With rev-vdW-DF2, we obtain for the band of the Si-H stretch of SiH bonded to three Si (4 modes per cell) at the reacting site before the step Si-H* + SiCl4 → Si-SiCl3* + HCl on H/Si(100)-(2×1) at 1 ML coverage (one H on each dimerized Si) (cell area 1.2 nm²) an intensity-weighted mean harmonic frequency of 2082 1/cm.

Calculations on the band of the bend of OH bonded to Si (the highest in wavenumber of 3 such; one mode per cell) at the reacting site before the step Hf-O-H* + HfCl4 → Hf-O-HfCl3* + HCl (earlier: HfCl4 binds at O-H and loses Cl as HCl, then H2O replaces the grafted group's Cl with OH, releasing HCl (three times)) on α-cristobalite SiO2(101) with 4.9 single silanols per nm² (1.6 nm² cell) with rev-vdW-DF2 (remark: such values missed their lab check in r2SCAN+rVV10) yield a ν̃_harm of 1074 1/cm.